With r2SCAN+rVV10, we obtain for a Si atom (bonded to 2 C and 2 N, and to N of the surface) of intact adsorbed SiMe2(NMe2)2 on clean (0001) surface of β-Si3N4 (at a coverage of 0.67/nm²) (remark: the surface is metastable, as it has a lower form; at best metastable, as a reacted form is lower) a shortest Si–C bond of 1.87 angstrom, a d_max(Si–C) of 1.89 angstrom, a shortest Si–N bond of 1.91 angstrom, a d_max(Si–N) of 1.95 angstrom, a Si–N(surf) bond length of 2.16 angstrom and a height above the topmost non-hydrogen atom of the adsorbate-free surface of 2.1 angstrom.

Calculations on a Si atom (in C3H9Si; bonded to 3 C, and to O of the surface) of reacted SiMe3Cl (split into C3H9Si (on Cu and O) and Cl (on Cu)) on clean (111)-oriented Cu2O surface (at a coverage of 0.81/nm²) with r2SCAN+rVV10 (remark: another termination may be more stable; the surface is metastable, as it has a lower form; includes a rearrangement of the slab; other products may be lower) yield a shortest Si–C bond of 1.85 angstrom, a d_max(Si–C) of 1.88 angstrom, a Si–O(surf) bond length of 1.69 angstrom and a height above the topmost non-hydrogen atom of the adsorbate-free surface of 1.6 angstrom.